{"compound": "aqueous cleavage of the Si-Si bond of SiH3-SiH3 (a cluster model of silicon) by OH⁻ with N(CH3)4⁺", "system": "associative mechanism, 3 additional explicit waters, preformed etchant complex at 1 mol/L", "method": "ωB97M-V/SMD//B3LYP-D4", "remark": "this method missed its lab check; the change with temperature is unreliable", "Gibbs energy barrier at 80 °C (largest rise from the reactants or any minimum reached first) [kJ/mol]": 51.8, "log10 of the Eyring rate per bond in s⁻¹ (80 °C, 1 mol/L of preassociated etchant)": 5.2}
{"compound": "Ge–H bond breaking by F⁻ attack on GeH(SiH3)2-H in water (cluster model for SiGe)", "system": "3 more waters included explicitly, 1 mol dm⁻³ etchant, proceeds directly with no adduct", "method": "ωB97M-V/SMD//B3LYP-D4", "remark": "this method missed its lab check; the change with temperature is unreliable; ωB97M-V's barriers for Ge and SiGe are far above those from measured etch rates", "Gibbs energy barrier at 80 °C (largest rise from the reactants or any minimum reached first) [kJ/mol]": 192.1, "log10 of the Eyring rate per bond in s⁻¹ (80 °C, 1 mol/L of etchant)": -15.5}
{"compound": "reaction of H2O2 with Si(OSiH3)3–OH (model compound for SiO2) in water that cleaves the Si–O linkage but not the reagent's O–O bond", "system": "1 M etchant, 3 more waters treated explicitly, associative channel", "method": "ωB97M-V/SMD//B3LYP-D4", "remark": "this method missed its lab check; the change with temperature is unreliable", "Gibbs energy barrier at 80 °C (largest rise from the reactants or any minimum reached first) [kJ/mol]": 100.1, "log10 of the Eyring rate per bond in s⁻¹ (80 °C, 1 mol/L of etchant)": -1.9}
{"compound": "aqueous cleavage of the Y-O bond of Y(OH)2(H2O)-OSi(OH)3 (a cluster model of a silicate of Y) by acid hydrolysis with H3O⁺", "system": "1 M etchant, +3 explicit H2O, hydrolytic cleavage", "method": "ωB97M-V/SMD//B3LYP-D4", "remark": "this method missed its lab check; the change with temperature is unreliable; the metal has fewer neighbors than in many solids, so may react far more easily than its film; the metal may hold too few waters; ωB97M-V's barriers on metals are below measured ones; forms with a further bridge, which can be much lower, were left out", "Gibbs energy barrier at 80 °C (largest rise from the reactants or any minimum reached first) [kJ/mol]": 40.2, "log10 of the Eyring rate per bond in s⁻¹ (80 °C, 1 mol/L of etchant)": 6.9, "Gibbs energy barrier at 160 °C (largest rise from the reactants or any minimum reached first) [kJ/mol]": 42.2, "log10 of the Eyring rate per bond in s⁻¹ (160 °C, 1 mol/L of etchant)": 7.9}
{"compound": "Si–O bond-breaking reaction of the SiO2 model cluster SiF3-OSi(OH)3 with HF and HCl in water", "system": "associative mechanism, 3 additional explicit waters, preformed etchant complex at 1 mol/L", "method": "ωB97M-V/SMD//B3LYP-D4", "remark": "this method missed its lab check; the change with temperature is unreliable", "Gibbs energy barrier at 80 °C (largest rise from the reactants or any minimum reached first) [kJ/mol]": 39.6, "log10 of the Eyring rate per bond in s⁻¹ (80 °C, 1 mol/L of preassociated etchant)": 7.0}
{"compound": "hydrolytic Si–O cleavage facilitated by aqueous F⁻ in a Si(OH)2F-OSiH3 cluster representing SiO2", "system": "1 M etchant, 3 more waters treated explicitly, associative channel", "method": "ωB97M-V/SMD//B3LYP-D4", "remark": "this method missed its lab check; the change with temperature is unreliable", "Gibbs energy barrier at 80 °C (largest rise from the reactants or any minimum reached first) [kJ/mol]": 50.2, "log10 of the Eyring rate per bond in s⁻¹ (80 °C, 1 mol/L of etchant)": 5.4}
{"compound": "hydrolysis in liquid water of the Si–O linkage of a Si(CH3)2F-OSiH3 cluster representing a low-dielectric-constant organosilicate", "system": "associative pathway in pure water, 3 extra explicit H2O", "method": "ωB97M-V/SMD//B3LYP-D4", "remark": "this method missed its lab check; the change with temperature is unreliable; a lower path may exist", "Gibbs energy barrier at 80 °C (largest rise from the reactants or any minimum reached first) [kJ/mol]": 117.4, "log10 of the Eyring rate per bond in s⁻¹ (80 °C, in pure water)": -4.5, "Gibbs energy barrier at 160 °C (largest rise from the reactants or any minimum reached first) [kJ/mol]": 132.2, "log10 of the Eyring rate per bond in s⁻¹ (160 °C, in pure water)": -3.0}
{"compound": "aqueous-phase breaking of the Si-Cl bond of SiH3-Cl by the F⁻ ion", "system": "1 M etchant, 3 more waters treated explicitly, associative channel", "method": "ωB97M-V/SMD//B3LYP-D4", "remark": "this method missed its lab check; the change with temperature is unreliable; rough, as its top isn't a saddle", "Gibbs energy barrier at 80 °C (largest rise from the reactants or any minimum reached first) [kJ/mol]": 37.6, "log10 of the Eyring rate per bond in s⁻¹ (80 °C, 1 mol/L of etchant)": 7.3}
{"compound": "breaking of the Si-O bond in a cluster model of SiO2, Si(OSiH3)2F-OSiH3, on reaction with H2SO4 in the aqueous phase", "system": "associative mechanism, 3 additional explicit waters, preformed etchant complex at 1 mol/L", "method": "ωB97M-V/SMD//B3LYP-D4", "remark": "this method missed its lab check; the change with temperature is unreliable", "Gibbs energy barrier at 80 °C (largest rise from the reactants or any minimum reached first) [kJ/mol]": 87.3, "log10 of the Eyring rate per bond in s⁻¹ (80 °C, 1 mol/L of preassociated etchant)": 0.0, "Gibbs energy barrier at 160 °C (largest rise from the reactants or any minimum reached first) [kJ/mol]": 104.3, "log10 of the Eyring rate per bond in s⁻¹ (160 °C, 1 mol/L of preassociated etchant)": 0.4}
{"compound": "the aqueous cleavage of the Si-N bond of Si(NH2)3-NHSiH3 (a cluster model of silicon nitride) by acetic acid", "system": "3 further explicit waters, etchant at 1 mol/L, associative path", "method": "ωB97M-V/SMD//B3LYP-D4", "remark": "this method missed its lab check; the change with temperature is unreliable; probably overstates the barrier, as another protonated group would leave first; ωB97M-V's Si-N barriers are far below those from measured etch rates", "Gibbs energy barrier at 80 °C (largest rise from the reactants or any minimum reached first, even off the path) [kJ/mol]": 92.8, "log10 of the Eyring rate per bond in s⁻¹ (80 °C, 1 mol/L of etchant)": -0.9}
{"compound": "the aqueous cleavage of the Si-N bond of Si(NHSiH3)2(OH)-NHSiH3 (a cluster model of silicon nitride) by water (helped by H2PO4⁻)", "system": "3 further explicit waters, etchant at 1 mol/L, associative path", "method": "ωB97M-V/SMD//B3LYP-D4", "remark": "this method missed its lab check; the change with temperature is unreliable; ωB97M-V's Si-N barriers are far below those from measured etch rates", "Gibbs energy barrier at 80 °C (largest rise from the reactants or any minimum reached first) [kJ/mol]": 87.0, "log10 of the Eyring rate per bond in s⁻¹ (80 °C, 1 mol/L of etchant)": 0.0, "Gibbs energy barrier at 160 °C (largest rise from the reactants or any minimum reached first) [kJ/mol]": 103.3, "log10 of the Eyring rate per bond in s⁻¹ (160 °C, 1 mol/L of etchant)": 0.5}
{"compound": "water attack on cluster-modeled InAs (InCl2(H2O)-AsH2) with In-As bond rupture in aqueous solution", "system": "3 extra explicit H2O, pure water, hydrolysis reaction", "method": "ωB97M-V/SMD//B3LYP-D4", "remark": "this method missed its lab check; the change with temperature is unreliable; the metal has fewer neighbors than in many solids, so may react far more easily than its film; the metal may hold too few waters; ωB97M-V's barriers on metals are below measured ones", "Gibbs energy barrier at 80 °C (largest rise from the reactants or any minimum reached first) [kJ/mol]": 102.1, "log10 of the Eyring rate per bond in s⁻¹ (80 °C, in pure water)": -2.2, "Gibbs energy barrier at 160 °C (largest rise from the reactants or any minimum reached first) [kJ/mol]": 116.6, "log10 of the Eyring rate per bond in s⁻¹ (160 °C, in pure water)": -1.1}
{"compound": "aqueous cleavage of the Ga-O bond of Ga(OH)2(H2O)-OSn(OH)3 (a cluster model of an oxide of In, Ga, Zn or Sn, such as IGZO or ITO) by H2O2 (keeping its O-O bond)", "system": "explicit solvation by 3 further H2O, 1 mol dm⁻³ etchant, mechanism in which the metal first coordinates the new ligand", "method": "ωB97M-V/SMD//B3LYP-D4", "remark": "this method missed its lab check; the change with temperature is unreliable; the metal has fewer neighbors than in many solids, so may react far more easily than its film; the metal may hold too few waters; ωB97M-V's barriers on metals are below measured ones; forms with a further bridge, which can be much lower, were left out", "Gibbs energy barrier at 80 °C (largest rise from the reactants or any minimum reached first) [kJ/mol]": 60.0, "log10 of the Eyring rate per bond in s⁻¹ (80 °C, 1 mol/L of etchant)": 4.0}
{"compound": "Si–Si bond cleavage by aqueous OH⁻ at the (100)-like SiHF-Si edge site of the H-terminated Si10 cage cluster", "system": "1 M etchant, 3 more waters treated explicitly, associative channel", "method": "ωB97M-V/SMD//B3LYP-D4", "remark": "this method missed its lab check; the change with temperature is unreliable; rough, as its top isn't a saddle", "Gibbs energy barrier at 80 °C (largest rise from the reactants or any minimum reached first) [kJ/mol]": 48.2, "log10 of the Eyring rate per bond in s⁻¹ (80 °C, 1 mol/L of etchant)": 5.7}
{"compound": "Si–Si bond-breaking reaction of SiH2(SiH3)-SiH3, a cluster model for silicon, with HF plus HCl in water", "system": "reactants plus 3 explicit H2O, preformed etchant complex conc. 1 M, direct non-adduct route", "method": "ωB97M-V/SMD//B3LYP-D4", "remark": "this method missed its lab check; the change with temperature is unreliable", "Gibbs energy barrier at 80 °C (largest rise from the reactants or any minimum reached first) [kJ/mol]": 141.7, "log10 of the Eyring rate per bond in s⁻¹ (80 °C, 1 mol/L of preassociated etchant)": -8.1}
{"compound": "Si(OSiH3)2(CH3)–OSiH3 + H2PO4⁻(aq) (Si–O cleavage, low-k SiCOH cluster model)", "system": "1 M etchant, 3 more waters treated explicitly, associative channel", "method": "ωB97M-V/SMD//B3LYP-D4", "remark": "this method missed its lab check; the change with temperature is unreliable", "Gibbs energy barrier at 80 °C (largest rise from the reactants or any minimum reached first) [kJ/mol]": 88.0, "log10 of the Eyring rate per bond in s⁻¹ (80 °C, 1 mol/L of etchant)": -0.2, "Gibbs energy barrier at 160 °C (largest rise from the reactants or any minimum reached first) [kJ/mol]": 105.2, "log10 of the Eyring rate per bond in s⁻¹ (160 °C, 1 mol/L of etchant)": 0.3}